Compound, Space group, System, Theory, Remark, Result
IrPtGeSi, Pmc21, "neutral interstitial nitrogen atom, 32-atom host supercell", DFT-PBE, -, density of states within about 0.4 eV of the Fermi energy 0.203 states/eV per atom
Ti3SeS2, P-6m2, "vanadium atom occupying a titanium lattice site (next to 3 S and 3 Se), dopant: V, 16.7%", DFT (r2SCAN), -, density of states within about 0.4 eV of the Fermi energy 0.446 states/eV per atom
Pd5InP, P4/mmm, "neutral interstitial phosphorus, 28-atom host supercell", WC, -, density of states within about 0.4 eV of the Fermi energy 0.390 states/eV per atom
TaNbC2, Pmma, "W substituting for Nb, 1 in 8", RPBE, -, density of states within about 0.4 eV of the Fermi energy 0.408 states/eV per atom
Ba5SrGaBiO2, Pmm2, -, DFT (r2SCAN), -, density of states within about 0.4 eV of the Fermi energy 0.317 states/eV per atom
Zr3TiN4, Pm-3m, "neutral Ti vacancy, 32-atom cell", DFT (r2SCAN), -, density of states within about 0.4 eV of the Fermi energy 0.359 states/eV per atom
Co3NiSi8, Pm-3m, "copper atom occupying a nickel lattice site, 1 of 4 replaced", DFT (r2SCAN), doubtful, density of states within about 0.4 eV of the Fermi energy 0.258 states/eV per atom
ordered Hf0.5Ti0.5Si, P21/m, -, vdW-DF-C09, -, density of states within about 0.4 eV of the Fermi energy 0.365 states/eV per atom
Al, Fm-3m, -, DFT-PBE, doubtful, density of states within about 0.4 eV of the Fermi energy 0.375 states/eV per atom
RuIrO4, P-421m, "neutral Ru-on-Ir antisite, 24-atom cell", DFT-PBEsol, -, density of states within about 0.4 eV of the Fermi energy 0.522 states/eV per atom
LiCo2, P63/mmc, -, DFT (r2SCAN), -, density of states within about 0.4 eV of the Fermi energy 0.674 states/eV per atom; near-E_F spin polarization -63.95 %; largest local spin magnetic moment μ_spin 1.935 Bohr magnetons
WGeSi, I4mm, "neutral germanium antisite on the silicon site, 27-atom host supercell", PW91, -, density of states within about 0.4 eV of the Fermi energy 0.197 states/eV per atom
NbWAl6, Cmmm, "neutral aluminum antisite on the niobium site, 32-atom host supercell", DFT-PBEsol, -, density of states within about 0.4 eV of the Fermi energy 0.362 states/eV per atom
Co2NiSi6, C2/m, "zinc atom occupying a nickel lattice site, 1 of 4 replaced", DFT-PBE, -, density of states within about 0.4 eV of the Fermi energy 0.216 states/eV per atom
Sc2TeSe, P3m1, "S substituting for Te (site 2 of 3), 1 in 9", PBE+D3(BJ), -, density of states within about 0.4 eV of the Fermi energy 0.561 states/eV per atom
Pt2PbO4, P-1, "Sn substituting for Pt (site 3 of 4), 1 in 8", DFT-PBEsol, -, density of states within about 0.4 eV of the Fermi energy 0.218 states/eV per atom